crystal	space group	system	method	remark	result	lab value
monoclinic Pt$_7$Al$_3$	No. 12	-	r²SCAN	-	electronic density of states near the Fermi level (within about 0.2 eV) 0.396 states/eV per atom	-
rhombohedral Li$_3$AgCl$_4$	No. 160	-	PBEsol	-	lowest zone-center optical phonon frequency (negative if imaginary) 22.64 1/cm; ε$_∞$ (isotropic average) 2.875; direction-averaged n(0) 1.696; Δn (n$_e$ − n$_o$) -0.007	-
triclinic C$_{34}$H$_{26}$	No. 2	under 0.5 GPa	HSE06+D3(BJ)	-	calculated minimum direct energy gap 2.602 eV	-
orthorhombic Ru$_2$Co$_3$PtAl$_2$	No. 47	-	r²SCAN	-	volume 12.4 A^3/atom	-
monoclinic K$_2$MgZrSe$_3$S	No. 12	C2/m chemical order, 44% hetero-pairs	LDA	doubtful: it includes the strain energy of another functional's geometry	E$_f$ -1.50 eV per atom	-
tetragonal MgTiO$_3$	No. 99	-	r²SCAN+D3(BJ)	doubtful	hole effective mass m$_h$* harmonically averaged over directions 1.394 m_e	-
Pd3Cu2AgIn2	R3m	-	SevenNet-0 (machine-learned potential)	-	E$_f$ -0.28 eV per atom	-
trigonal Sn$_2$NiF$_6$	No. 147	AFM, alternating (10$\bar{1}$1) planes	r²SCAN+rVV10	-	volume 13.8 A^3/atom	-
trigonal Be$_3$Zn$_3$SeTe$_5$	No. 156	-	PBEsol	-	second-order elastic constant C$_{13}$ 28.39 GPa; second-order elastic constant C$_{33}$ 126.0 GPa; second-order elastic constant C$_{44}$ 24.75 GPa; isotropic Poisson ratio (VRH) 0.271; polycrystalline longitudinal elastic wave velocity v$_l$ 4.250 km s⁻¹; polycrystalline transverse sound velocity 2.383 km s⁻¹	-
ZrRhGa	Pnma	-	HSE06	-	electronic density of states near the Fermi level (within about 0.4 eV) 0.355 states/eV per atom; relative total energy (P$\bar{6}$2m phase taken as zero) 39.13 meV/atom	-
trigonal In$_3$AlNSb$_3$	No. 156	-	HSE06	-	volume 28.3 A^3/atom	-
β′-MoO$_3$	-	under 4.5 GPa	mBJ	-	calculated bandgap energy 2.44 eV	MoO3 (Pnma): band gap = 3.1 eV (n-type)
tetragonal Sr$_2$RhH$_5$	No. 107	-	MACE-MPA-0 (machine-learned potential)	-	E$_f$ -0.63 eV per atom	-
monoclinic PtGe$_6$S$_2$Se$_5$	No. 12	-	PBEsol	-	shortest bond length from Ge to its first coordination sphere 2.550 angstrom	-
tetragonal SrAg$_6$As$_2$	No. 123	under 3 GPa	rSCAN	-	electronic density of states near the Fermi level (within about 0.2 eV) 0.319 states/eV per atom	-
Ga3Se2S	P3m1	-	PET-OMat-S+D3(BJ) (machine-learned potential)	-	E$_f$ -0.60 eV per atom	-